DFT results

formula; case; functional; remark; ΔE_elec of reaction [eV]; Gibbs free energy change at 200 °C for gaseous reactants and products each at 1 bar [eV]; Gibbs free energy change at 300 °C for gaseous reactants and products each at 1 bar [eV]; Gibbs free energy change at 400 °C for gaseous reactants and products each at 1 bar [eV]
reaction Nb(N(CH3)2)5(g) + 2/3 Si3H8(g) → NbSi2(s) + 5 CH3NCH2(g) + 31/6 H2(g); -; optB88-vdW//rev-vdW-DF2; this method missed its lab check, putting depositions too far uphill; 4.98; -1.57; -2.74; -3.90
deposition of TaSi2(s) from TaF5(g) and 39/4 SiH2Cl2(g), releasing 5/4 SiF4(g), 13/2 SiHCl3(g) and 13/2 H2(g); -; RPBE//rev-vdW-DF2; this method missed its lab check, putting depositions too far uphill; -1.91; -3.23; -3.45; -3.69
reaction MoO2I2(g) + 3 BH3(g) → Mo(s) + BHI2(g) + 2 BH2OH(g) + H2(g); -; rev-vdW-DF2; this method missed its lab check, putting depositions too far uphill; -3.57; -3.29; -3.28; -3.26
the reaction 2 RuCl4(g) + 7/2 Si2H6(g) → Ru2Si3(s) + 4 SiCl2(g) + 21/2 H2(g); -; optB88-vdW//rev-vdW-DF2; this method missed its lab check, putting depositions too far uphill; -7.84; -13.16; -14.15; -15.15
the reaction 3 Ni2Si(s) + Si3H8(g) → 6 NiSi(s) + 4 H2(g); -; optB88-vdW//rev-vdW-DF2; not checked against measurements; -1.64; -3.01; -3.25; -3.51
the reaction Ir(C2H4)2Cp(g) + 4 AlH(CH3)2(g) → IrAl(s) + AlCp(g) + 2 Al(CH3)3(g) + 2 C2H4(g) + H2(g) + 2 CH4(g); -; rev-vdW-DF2; this method missed its lab check, putting depositions too far uphill; -4.36; -5.69; -6.00; -6.29
reaction NiCp(NO)(g) + 2 SiH3CH3(g) → NiSi2(s) + CpH(g) + HCHO(g) + 3/2 H2(g) + CH3(g) + NH3(g); -; rev-vdW-DF2; this method missed its lab check, putting depositions too far uphill; -0.32; -1.82; -2.13; -2.44
reaction Rh(acac)3(g) + 9 (CH3)2NNH2(g) → Rh(s) + 9 CH3NCH2(g) + 9 HCN(g) + 6 CO(g) + 39/2 H2(g); acac: acetylacetonate; rev-vdW-DF2; this method missed its lab check, putting depositions too far uphill; 26.12; -2.91; -7.76; -12.65
reaction Mo(s) + MoI4(g) → 2 MoI2(s); -; r2SCAN+rVV10//rev-vdW-DF2; this method missed its lab check, putting depositions too far uphill; -2.69; -1.49; -1.26; -1.03
the reaction Ir(acac)3(g) + 21/2 O2(g) → Ir(s) + 9 CO2(g) + 6 CO(g) + 15/2 H2(g) + 3 H2O(g); acac: acetylacetonate; RPBE//rev-vdW-DF2; this method missed its lab check, putting depositions too far uphill; -35.31; -46.14; -48.04; -49.96
reaction MoF6(g) + 7 SiH2Cl2(g) → MoSi2(s) + 7/2 SiCl4(g) + 3/2 SiF4(g) + 7 H2(g); -; optB88-vdW//rev-vdW-DF2; this method missed its lab check, putting depositions too far uphill; -7.42; -8.96; -9.23; -9.50
the reaction TiBr4(g) + 7/2 [AlH(CH3)2]2(g) → TiAl2(s) + 4 Al(CH3)2Br(g) + AlH2(CH3)(g) + 5 CH4(g); -; RPBE//rev-vdW-DF2; this method missed its lab check, putting depositions too far uphill; -1.93; -5.27; -5.99; -6.69
reaction Ru(Me-amd)2(CO)2(g) + 6 AlH3(N(CH3)3)(g) → RuAl6(s) + 6 N(CH3)3(g) + 2 CH3CHNCH3(g) + CH3NCH2(g) + 2 CO(g) + 7 H2(g) + NH3(g); Me-amd: N,N'-dimethylacetamidinate; RPBE//rev-vdW-DF2; this method missed its lab check, putting depositions too far uphill; -2.33; -10.07; -11.60; -13.14
reaction 49/3 CuAl2(s) + Cu(hfac)(vtms)(g) → 2/3 Al2O3(s) + 3 Al4C3(s) + 2 AlF3(s) + 52/3 CuAl(s) + SiC(s) + 13/2 H2(g); hfac: hexafluoroacetylacetonate, vtms: vinyltrimethylsilane, SiC5H12; optB88-vdW//rev-vdW-DF2; this method missed its lab check, putting depositions too far uphill; -29.01; -31.61; -31.84; -32.07
the reaction Ti(CH3)Cl3(g) + 5/2 [AlCl3]2(g) + 15/2 H2(g) → Al3Ti(s) + Al(CH3)Cl2(g) + AlCl(g) + 15 HCl(g); -; rev-vdW-DF2; this method missed its lab check, putting depositions too far uphill; 18.34; 13.95; 13.05; 12.17
reaction 3 RuSi(s) + RuH2(PF3)4(g) → 4 RuP(s) + 3 SiF4(g) + H2(g); -; optB88-vdW//rev-vdW-DF2; this method missed its lab check, putting depositions too far uphill; -9.21; -11.27; -11.66; -12.05
reaction 3 Ir(acac)(CO)2(g) + 10 SiH2I2(g) → Ir3Si5(s) + 3 CH3C(O)CHCCH2(g) + 5 SiI4(g) + 3/2 CO2(g) + 9/2 CO(g) + 10 H2(g) + 3/2 H2O(g); acac: acetylacetonate; RPBE//rev-vdW-DF2; this method missed its lab check, putting depositions too far uphill; 3.24; -4.76; -6.24; -7.72
reaction IrCl(CO)3(g) + SiH3CH3(g) → IrSi(s) + 3 CO(g) + H2(g) + CH3(g) + HCl(g); -; RPBE//rev-vdW-DF2; this method missed its lab check, putting depositions too far uphill; 2.75; -0.04; -0.56; -1.07
reaction Cu(hfac)(vtms)(g) + 3 Al(CH3)3(g) → CuAl2(s) + Al(hfac)(CH3)2(g) + vtms(g) + 7/8 CH3CCH(g) + 35/8 CH4(g); hfac: hexafluoroacetylacetonate, vtms: vinyltrimethylsilane, SiC5H12; optB88-vdW//rev-vdW-DF2; this method missed its lab check, putting depositions too far uphill; -2.60; -3.98; -4.27; -4.54
reaction 15 Ni2Si(s) + Ni(iPr-dad)2(g) → Ni31Si12(s) + Si3N4(s) + 8 C(s) + 8 CH4(g); iPr-dad: 1,4-diisopropyl-1,4-diazabutadiene; optB88-vdW//rev-vdW-DF2; this method missed its lab check, putting depositions too far uphill; -10.22; -15.02; -15.88; -16.72
reaction Rh(MeCp)(chd)(g) → Rh(s) + 33/4 C(s) + 15/4 CH4(g); chd: 1,3-cyclohexadiene; r2SCAN+rVV10//rev-vdW-DF2; this method missed its lab check, putting depositions too far uphill; -5.11; -6.86; -7.19; -7.49
reaction Ru(C6H6)(chd)(g) → Ru(s) + 17/2 C(s) + 7/2 CH4(g); chd: 1,3-cyclohexadiene; r2SCAN+rVV10//rev-vdW-DF2; this method missed its lab check, putting depositions too far uphill; -5.57; -7.17; -7.47; -7.75
reaction Co(iPr-dad)2(g) + SiHCl3(g) → CoSi(s) + 2 CH3CN(g) + C2H4(g) + 5 C2H2(g) + 2 H2(g) + 3 HCl(g) + 2 NH3(g); iPr-dad: 1,4-diisopropyl-1,4-diazabutadiene; r2SCAN+rVV10//rev-vdW-DF2; this method missed its lab check, putting depositions too far uphill; 18.31; 7.23; 5.23; 3.23
reaction TaF5(g) + H2(g) + NH3(g) → TaN(s) + 5 HF(g); -; RPBE//rev-vdW-DF2; this method missed its lab check, putting depositions too far uphill; 4.09; 2.96; 2.72; 2.48